Computed values

- SiH2I* on Si-terminated NiSi2(111) precovered by CH2CHCH2* at 5.2 nm⁻², slab area 1.15 × 10⁻¹⁴ cm² per cell: optB88-vdW//rev-vdW-DF2 (remark: the same calculation in rev-vdW-DF2 missed its lab check on clean surfaces; the surface itself rearranges; the layer has a lower arrangement that the search missed; the search may have missed a lower arrangement of the layer) formation energy E_f with respect to gaseous SiH4, HI and H2 -1.09 eV, ΔΔE_ads vs. clean surface (positive = weaker binding) 0.54 eV
- interstitial Zn near the interface of a-SiO2 on a-InGaZnO4 (interface model 2), 0.7 Å into the amorphous SiO2 from interface 1, bonded to 4 O at charge +2, bonded to 4 O at charge 0, Fermi level at the VBM of amorphous InGaZnO4, against hcp Zn: HISS (remark: one site in one model; includes a wider rearrangement of the stack; not converged with the cell's size; a hybrid's energy for a metal is a doubtful reference; not checked against measurements) ΔE_f, charge state +2 -6.07 eV
- atomic O on MeCp-precovered (1.6 nm⁻²) Ir(211), slab area 1.82 × 10⁻¹⁴ cm² per cell: optB88-vdW//rev-vdW-DF2 (remark: the same calculation in rev-vdW-DF2 missed its lab check on clean surfaces) formation energy (reference species: H2O(g), H2(g)) -0.28 eV
- Ru(EtCp) adsorbed on Ru(10-15) precovered with 11.8 O per nm², slab area 1.35 × 10⁻¹⁴ cm² per cell: r²SCAN+rVV10//rev-vdW-DF2 (remark: the same calculation in rev-vdW-DF2 missed its lab check on clean surfaces; the search may have missed a lower arrangement of the layer) formation energy, ΔE_form, using solid Ru, CH4 gas and H2 gas as references 6.62 eV